Calculated properties

compound, symmetry, functional, mean distance from Rh to its 4 nearest neighbours [Å]
Cs₂CoRhS₄, Imm2, r2SCAN, 2.254